Mg-doped SiGe (F-43m, 7.3×10²⁰ cm⁻³, 3.12% of Ge sites substituted), ordered alloy phase, periodic dopants in the neutral charge state, undoped r2SCAN lattice vectors, spin-orbit effects omitted
functional: TASK on r2SCAN geometries
remark: not checked against measurements; its carriers are neither clearly free nor bound
supercell magnetic moment per dopant atom: 1.18 μ_B
site-projected magnetic moment of Mg: 0.04 μ_B
local magnetic moment on the neighbors of Mg: 0.25 μ_B

beta-silicon nitride in P63/m, #176, H–Al complex (H_{i}–Al_{Si}), μ_tot(q = 0) = 0 μB, μ_tot(q = -1) = 1 μB, q = 0 in a metastable atomic configuration
functional: HSE06 + one-dimensional multiphonon theory
remark: a lower electronic state was found; one charge is never the lowest (negative U); the carrier changes its orbital on the way; one vibration describes it poorly; from an extrapolated curve; such values missed their lab check badly, and real capture can be far faster
σ_n(T = 300 K) for direct multiphonon capture of an electron at a defect of charge 0: 3.3e-18 cm²
σ_n(T = 150 K) for direct multiphonon capture of an electron at a defect of charge 0: 4.5e-18 cm²
σ_n(T = 450 K) for direct multiphonon capture of an electron at a defect of charge 0: 3.5e-18 cm²
C_n (300 K, direct multiphonon capture, defect charge q = 0 before capture): 4.6e-11 cm³/s
apparent activation energy for thermally activated electron capture, from σ_n(T) near 300 K, capture at charge 0: -0.01 eV

HZO in Pc, #7, La–Al complex (La_{Hf}–Al_{Zr}), polar orthorhombic phase, Hf and Zr in alternate (001) planes, charge -1, spin 1/2, about C1 symmetry, nucleus: O with 2 Hf at 2.04 to 2.14 Å and 1 Zr at 2.16 Å, 4.6 Å from the atom with the most spin
functional: PBEsol on HSE06 geometries
remark: this charge is never the stable one
¹⁷O isotropic hyperfine coupling constant: -3.53 MHz
A_dip(¹⁷O) (A∥ = A_iso + 2A_dip): -7.32 MHz
e²qQ/h for ¹⁷O: 1.01 MHz
spin-up minus spin-down electron count in the atom's Voronoi cell: 0.046 electrons

three-coordinated Si bonded to one Ge, one O and one Si near the interface of HfO2/SiO2 on Si0.5Ge0.5(001) biaxially strained to Si, 0.7 Å into the Si0.5Ge0.5 from interface 1, the upper (001) face of Si0.5Ge0.5 against SiO2, total charge 0, reaction: Si• + HCl → Si-Cl + H
functional: LC-ωPBE
remark: one path at one site in one model; the released atom ends up bonded, not free; not checked against measurements
initial-state energy relative to the isolated neutral dangling bond and gas-phase HCl: 0.78 eV

AlOs in Pm-3m, #221, freestanding 4.03 nm thick membrane with (110) surface orientation, made, number of atomic layers N = 19
functional: RPBE on rescaled r2SCAN geometries
remark: not checked against measurements
formation energy per atom relative to the parent bulk crystal at 0 K: 0.096 eV/atom
energy relative to bulk, normalised to the nominal surface area (T = 0 K): 2.24 J/m^2

a-GeO2, reaction Ge-O + NH3 → Ge-NH2 + H-O of one molecule with one Ge-O bond, single bond chosen as typical (1.76 Å), attacked Ge with O neighbours at 1.76/1.76/1.76/1.77 Å, leaving O linked to 2 Ge at 126° to the bond
functional: PBE0-D3(BJ) on r2SCAN+rVV10 geometries
remark: the same calculation in r2SCAN+rVV10 missed its lab check on reaction energies; a learned potential made the glass; other bonds change too; includes a lasting rearrangement of the glass
reaction energy relative to the gas-phase molecule and the pristine glass (negative = exothermic): 0.04 eV

GaN(0001)-(2×2):H with N adatoms, reaction Zn(C2H5)2(g) + H* → ZnC2H5* + C2H6(g) (exchange with a surface group; the molecule's C atom bonds to the surface group's H atom, and the rest of the molecule stays on the surface) at a surface N adatom, 1.05 nm² surface cell
functional: transition-state theory on ωB97M-V//r2SCAN+rVV10
remark: not checked against measurements; a lower path may exist
log10 r (r in s⁻¹ per free site), from the gas phase at 1 Torr and 700 °C: -2.8
log10 r (r in s⁻¹ per free site), from the gas phase at 1 Torr and 900 °C: -1.9
log10 r (r in s⁻¹ per free site), from the gas phase at 1 Torr and 1100 °C: -1.3
log k (base 10, s⁻¹) referenced to the adsorbed state, T = 700 °C: 5.2
log k (base 10, s⁻¹) referenced to the adsorbed state, T = 900 °C: 6.6
log k (base 10, s⁻¹) referenced to the adsorbed state, T = 1100 °C: 7.6

aluminum nitride, Mg–Mg complex (Mg_{Al}–Mg_{Al}), charge +1, spin 3/2, about C1 symmetry, nucleus: Al with 4 N at 1.87 to 1.90 Å, 3.75 Å from the atom with the most spin
functional: HSE06
²⁷Al quadrupolar coupling constant: 4.78 MHz
quadrupolar asymmetry parameter η_Q: 0.39
spin-up minus spin-down electron count in the atom's Voronoi cell: -0.004 electrons
site-projected net spin of s character (PAW sphere): -0.003 electrons
spin-up minus spin-down p occupation in the atom's PAW sphere: -0.004 electrons
d-projected spin magnetization within the atom's PAW sphere: 0.004 electrons